TM predicts that a neutral Fe-on-Nb antisite (12-fold site) in Nb5Fe4Si4 [I4/m] (26-atom cell) has a near-Fermi-level density of states (DOS, window half-width ≈ 0.4 eV) of 0.781 states/eV per atom, a DOS spin polarization near E_F of -13.56 %, a total spin moment per cell of 16.67 Bohr magnetons and a highest spin magnetic moment among all atomic sites of 1.991 Bohr magnetons.
PET-OMat-S (machine-learned potential) predicts that ScSbSe [P4/nmm, #129] (remark: without LO-TO splitting) has a highest Γ-point phonon frequency of 230 cm⁻¹.
r2SCAN meta-GGA predicts that substitutional Pb on the Ag site (site 2 of 4) in AgAl [Fmm2, #42] (1 in 12) has a near-Fermi-level density of states (DOS, window half-width ≈ 0.4 eV) of 0.353 states/eV per atom.
HSE06 hybrid DFT predicts that RbMgIrCl6 [P312, #149] (remark: doubtful) has a m_e* of 4.60 m_e.
HSE06 hybrid DFT gives the (110) Rh8Al surface [I4/mmm, #139] (11.3 Å film) a WF of 4.90 eV.
DFT (PBEsol) gives the (11-20) Sc4Ru2PdGa surface [R-3m, #166] (11.4 Å film) a near-Fermi-level density of states (DOS, window half-width ≈ 0.2 eV) of 0.639 states/eV per atom.
r2SCAN meta-GGA gives a neutral Ge-on-Co antisite defect in TiRuCoGe [F-43m, #216] (32-atom cell, from the pure elements) a formation enthalpy of 2.44 eV.
HSEsol predicts that the (100) SrPdAl3 surface [I4mm, #107] (6.5 Å film) (remark: doubtful) has a WF of 3.48 eV.
r2SCAN meta-GGA gives substitutional Bi on the Sb site (site 6 of 8) in In3AlSb4 [Cm, #8] (1 in 16) a substitution energy E_sub of 0.41 eV.
DFT-LDA predicts that Rb4OBr2 [I4/mmm, #139] (remark: doubtful: it includes the strain energy of another functional's geometry) has an enthalpy of formation of -1.63 eV atom⁻¹.
r2SCAN+D3(BJ)-ATM gives substitutional In on the Sr site in BaSr2AlO4F [I4/mcm, #140] (1 in 8) a substitution energy E_sub of 5.25 eV.
vdW-DF2 predicts that the (11-20) SrYAu2Zn2 surface [P-3m1, #164] (6.8 Å film) has a WF of 3.74 eV.
r2SCAN meta-GGA predicts that substitutional K on the Rb site (site 1 of 2) in Rb2Mo3As3 [P-6m2, #187] (1 in 8) has a near-Fermi-level density of states (DOS, window half-width ≈ 0.4 eV) of 0.499 states/eV per atom.
DFT-LDA gives a neutral Ta-site vacancy (site 1 of 2) in Ta3Sn [P4/mmm, #123] (32-atom cell, Sn-rich) (remark: doubtful: it includes the strain energy of another functional's geometry) a formation enthalpy of 2.82 eV.
DFT-LDA predicts that a two-dimensional (2D) nanosheet of CdAt2 [R-3m, #166] (4 layers) has a m_e* of 0.12 m_e.
DFT (PBEsol) gives a neutral Ir-site vacancy (next to 4 Ga, 4 Ir and 4 Mn) in Mn3Ir4Ga [Pmmm, #47] (32-atom cell) (remark: doubtful) a near-Fermi-level density of states (DOS, window half-width ≈ 0.4 eV) of 0.655 states/eV per atom, a DOS spin polarization near E_F of 3.06 %, a total spin moment per cell of 14.3 Bohr magnetons and a highest spin magnetic moment among all atomic sites of 3.006 Bohr magnetons.